Simulation summary

Within vdW-DF3-opt1, Cs2BiF6 (P-3m1) (remark: doubtful: the average over energy may be far from the value at the Fermi level itself, and can even change the other way) is found to have a DOS within ~0.2 eV of EF of 0.568 states/eV per atom.

Within r2SCAN+SOC, the (11-20) surface of Ti2RhC (R-3m) (4.4 Å film) is found to have a DOS within ~0.2 eV of EF of 0.971 states/eV per atom.

Within DFT (PBEsol), In2GeSTe2 (P3m1) is found to have a DOS within ~0.2 eV of EF of 0.444 states/eV per atom, a Voigt–Reuss–Hill shear modulus of 15.16 GPa, an E_VRH of 41.38 GPa, an elastic constant C11 of 80.22 GPa, an elastic constant C12 of 37.77 GPa and an elastic constant C13 of 42.10 GPa.

IrNi₂ (I4/mmm, #139) was studied in DFT (PBEsol), where its DOS within ~0.2 eV of EF equals 1.752 states/eV per atom and its average vF equals 2.874 10⁵ m/s.

The (100) surface of WPtNi2 (I-4m2) (7.3 Å film) was studied in DFT (PBEsol), where its DOS within ~0.2 eV of EF equals 0.794 states/eV per atom.

Within DFT (PBEsol), the MgHfAs₂ (101̄0) surface (R3̄m, #166) (4.4 Å thick) is found to have a DOS within ~0.2 eV of EF of 0.366 states/eV per atom.

Within WC, the Hf₂MoPd (110) surface (Fm3̄m, #225) (11.5 Å thick) is found to have a DOS within ~0.2 eV of EF of 0.747 states/eV per atom.

the NiB (010) surface (Pnma, #62) (8.9 Å thick) was studied in BEEF-vdW, where its DOS within ~0.2 eV of EF equals 0.383 states/eV per atom.

the Pd₂NiF₈ (100) surface (C2/m, #12) (4.5 Å thick) was studied in LDA+SOC (remark: not the ground state), where its DOS within ~0.2 eV of EF equals 1.017 states/eV per atom, its maximum spin magnetic moment on a single atom equals 0.734 μ_B and its maximum absolute local orbital moment equals 0.086 μ_B.

the CaY₃Zr₂N₆ (100) surface (C2/m, #12) (7.1 Å thick) was studied in r2SCAN+rVV10+SOC, where its DOS within ~0.2 eV of EF equals 0.166 states/eV per atom.

Within hybrid DFT (HSE06), a thin film exposing the (110) face of MgMnAu₂ (thickness ~9 Å, Cd replacing the outermost Mg atoms) is found to have a DOS within ~0.2 eV of EF of 0.331 states/eV per atom and a maximum spin magnetic moment on a single atom of 4.575 μ_B.

the YHf₅N₆ (010) surface (C2/m, #12) (9.6 Å thick) was studied in HSEsol, where its DOS within ~0.2 eV of EF equals 0.336 states/eV per atom.

Within DFT (PBEsol), the La₂RuZn₄ (100) surface (P4/nmm, #129) (10.6 Å thick) is found to have a DOS within ~0.2 eV of EF of 0.560 states/eV per atom.

Within TM, a (100) film of Ag4In5 (about 10 Å thick, with Au for the outermost In) (remark: doubtful: the cells may differ in a second way, such as a distortion that only some of them made, so their differences needn't come from the stated change) is found to have a DOS within ~0.2 eV of EF of 0.437 states/eV per atom.

Within r2SCAN+rVV10, Pt₆Ni₂Al (C2/m, #12) is found to have a DOS within ~0.2 eV of EF of 0.650 states/eV per atom, a spin polarisation near the Fermi level of -30.50 % and a maximum spin magnetic moment on a single atom of 0.972 μ_B.

A thin film exposing the (0001) face of Pd₃Cu (thickness ~9 Å, Zn replacing the outermost Cu atoms) was studied in DFT (r2SCAN) (remark: doubtful), where its DOS within ~0.2 eV of EF equals 0.961 states/eV per atom.

the Ta₂MoSi₂ (100) surface (P4/mbm, #127) (9.8 Å thick) was studied in hybrid DFT (HSE06), where its DOS within ~0.2 eV of EF equals 0.319 states/eV per atom.

the Ti₃CuZn₂ (110) surface (P4/mmm, #123) (3.9 Å thick) was studied in N12, where its DOS within ~0.2 eV of EF equals 2.161 states/eV per atom.

MnAu4Ag (P4/mmm) was studied in LDA (VWN) (remark: not the ground state), where its DOS within ~0.2 eV of EF equals 0.406 states/eV per atom, its spin polarisation near the Fermi level equals -23.51 % and its maximum spin magnetic moment on a single atom equals 3.908 μ_B.

the Y₃C₂ (112̄0) surface (R3̄m, #166) (7.2 Å thick) was studied in DFT (PBEsol), where its DOS within ~0.2 eV of EF equals 0.408 states/eV per atom.

Hf₄Ru₃Ir (I4/mmm, #139) was studied in hybrid DFT (HSE06), where its DOS within ~0.2 eV of EF equals 0.391 states/eV per atom.

the Y₃AsS₂ (101̄0) surface (P3̄m1, #164) (13.6 Å thick) was studied in SOGGA, where its DOS within ~0.2 eV of EF equals 0.431 states/eV per atom.

Within r2SCAN+SOC, the Nb₂CN (112̄0) surface (P6₃/mmc, #194) (4.7 Å thick) is found to have a DOS within ~0.2 eV of EF of 0.509 states/eV per atom.

the Sc₅TiIn₆ (001) surface (Immm, #71) (6.6 Å thick) was studied in DFT (PBEsol), where its DOS within ~0.2 eV of EF equals 1.119 states/eV per atom, its spin polarisation near the Fermi level equals 12.04 % and its maximum spin magnetic moment on a single atom equals 1.027 μ_B.

Within r2SCAN+SOC, the La₂Rh₂Au (110) surface (Cmmm, #65) (7.6 Å thick) is found to have a DOS within ~0.2 eV of EF of 0.558 states/eV per atom.

the Ti₂PdZn (100) surface (I4/mmm, #139) (3.8 Å thick) was studied in DFT (r2SCAN) (remark: doubtful: the average over energy may be far from the value at the Fermi level itself, and can even change the other way), where its DOS within ~0.2 eV of EF equals 1.063 states/eV per atom.

A thin film exposing the (100) face of FeNi₄ (approx. thickness: 7 Å, orientation: {211} (parent cubic basis), substitution: Pd for outermost Ni) was studied in DFT (PBEsol), where its DOS within ~0.2 eV of EF equals 1.314 states/eV per atom, its spin polarisation near the Fermi level equals -64.58 % and its maximum spin magnetic moment on a single atom equals 2.758 μ_B.

the Au₃InSbBi (100) surface (P2₁/m, #11) (14.8 Å thick) was studied in DFT (PBEsol), where its DOS within ~0.2 eV of EF equals 0.404 states/eV per atom.

The (101) surface of Ir3Ga2Al (P4/mmm) (8.6 Å film) was studied in DFT (PBEsol), where its DOS within ~0.2 eV of EF equals 0.350 states/eV per atom.

BaCu₄As₂ (R3̄m, #166) was studied in MS-PBEl, where its DOS within ~0.2 eV of EF equals 0.284 states/eV per atom.

Y₂Ta₂C₃ (C2/m, #12) was studied in r2SCAN+D3(BJ), where its DOS within ~0.2 eV of EF equals 0.408 states/eV per atom.

Within hybrid DFT (HSE06), the VPt₄Pd₂ (001) surface (C2/m, #12) (12.2 Å thick) is found to have a DOS within ~0.2 eV of EF of 0.834 states/eV per atom.